Simulation summary

Q: What does r2SCAN give for the O vacancy (V_O) in InGaZnO4 (No. 10) (with an ordered cation distribution, O site with local environment 3 In + 1 Zn, mean neighbour distance 2.12 Å, net spin moment 0 μB when the charge is +2 and 1 μB when it is +1, in a metastable geometry when it is +2) (remark: one charge is never the lowest (negative U); such energies were too low in their lab check)?
A: The Franck-Condon photoionization energy for electron release from charge +1 is 1.11 eV and the Eem for hole capture at q = +1 (vertical, if radiative) is 0.68 eV.

Q: What does r2SCAN-D4//ωB97X-D3(BJ) give for dissociative electron ionisation of an isolated PbCl4 molecule into PbCl3⁺, atomic chlorine and 2 outgoing electrons (remark: not checked against measurements)?
A: The thermochemical threshold at 0 K is 11.82 eV.

Task: estimate the r2SCAN+rVV10 result for the reaction Al* + 3 F* + HCOOH(g) → Al vacancy + AlF2(HCOO)(g) + HF(g) at a top Al atom (originally bonded to 3 F and 3 O) on fluorinated α-Al2O3(0001), θ(F) = 10.2 nm⁻² (rebuilt surface structure, A_cell = 1.37 nm²) (remark: this method missed its lab check on which materials etch; the starting site has a lower form; the surface has many rebuilt forms, and lower ones may exist).
Answer: overall reaction energy per atom removed 4.37 eV

Task: estimate the r2SCAN+rVV10 result for the reaction [C4H11O2Si]* + Ru(tmm)(CO)3 → [C4H11O2Si]Ru(tmm)(CO)2* + CO (Ru(tmm)(CO)3 = tricarbonyl(trimethylenemethane)ruthenium) at a full inhibitor layer of butyltrihydroxysilane (bound by Si(nBu)(OH)3 + H* → SiC4H11O2* + H2O; 2.8 per nm²), less one molecule per cell, on a-SiO2 with an OH site density of 4.1 sites/nm² (1.45 nm² surface unit cell) (remark: not checked against measurements; one patch of a glass that a learned potential made; the slab has a lower form).
Answer: reaction energy from the separated reactants to the adsorbed products 0.82 eV and ΔEr for non-interacting reactants going to non-interacting products 1.02 eV

Task: estimate the r2SCAN on r2SCAN+rVV10 geometries result for the reaction Si-O + NH3 → Si-NH2 + H-O of one molecule with one Si-O bond in amorphous SiOCN containing 11 atomic percent hydrogen (modeled as Si40O40N18C10H14) (at one 1.68 Å bond picked for a low transition state, with the attacked Si bonded to 2 O, 1 N and 1 C, and the leaving O to 2 Si at an angle of 153° to the bond) (remark: barely checked against measurements; the glass is a bond-switching model; probably about 0.2 eV too low, to judge by coupled cluster on molecules; the highest of 2 saddles).
Answer: barrier height ΔE‡ relative to the infinitely separated molecule and glass 0.76 eV

Task: estimate the r2SCAN-D4//ωB97X-D3(BJ) result for the gas-phase dissociation SOF3 → SF3 + O (remark: not checked against measurements).
Answer: BDE(0 K) 4.22 eV

Q: What does HSE06 give for (Li, Hf)-codoped w-GaN with Li on 4.17% and Hf on 8.33% of cation sites (no applied stress, one SQS realization with cell contents Ga42Hf4Li2N48) (remark: not checked against measurements)?
A: The c-axis longitudinal acoustic velocity with piezoelectric stiffening is 7.32 km/s.

Task: estimate the rev-vdW-DF2 result for the reaction Ni(iPr-dad)2* → Ni(iPr-dad)* + iPr-dad* on Al/Ni-terminated NiAl(110) (iPr-dad: 1,4-diisopropyl-1,4-diazabutadiene) (remark: DFT didn't follow the whole path).
Answer: TS Ni···N distance (bond cleavage) 1.90 Å, TS imaginary mode frequency with a frozen slab (absolute value) 21 cm⁻¹, q_ads(TS), net Bader charge -0.70 e and zero-point energy correction to the forward activation energy -0.06 eV